| Compound | Space group | System | expt. | Method | Result |
|---|---|---|---|---|---|
| ZrTe2 | P-3m1 | sheet, 4 layers | - | optB88-vdW | electronic DOS in a window of about ±0.2 eV centered on the Fermi energy 0.328 states/eV per atom |
| MoSTe | R3m | sheet, 1 layer | - | rVV10 | energy of cleavage 0.58 J m-2 |
| Li₃Au | Fm3̄m, no. 225 | Ni_Au, substitution level 1/8 | - | DFT (r2SCAN) | electronic DOS in a window of about ±0.4 eV centered on the Fermi energy 0.322 states/eV per atom |
| ZnCdO₂ | P4/mmm, no. 123 | neutral V_Cd, 32-atom simulation cell, with respect to the elemental phases | - | MACE-MPA-0 (machine-learned potential) | ΔEf 2.90 eV |
| Co₃FeMn₂P₃ | Amm2, no. 38 | - | - | DFT (PBEsol) | average distance from Fe to its 11 nearest neighbors 2.520 Å |
| (111)-oriented molybdenum surface | - | 7.2 Å slab | work function = 4.37 eV (single crystal, (111) face, recommended from several methods) | SCAN | WF 4.13 eV |
| InGaO3 | R-3 | - | - | DFT (PBEsol) | E_f -1.78 eV per atom |
| MoWS₂Se₂ | Cm, no. 8 | two-dimensional (2D) nanosheet, 1L nanosheet | - | HSE06@PBE | ionization potential 5.63 eV |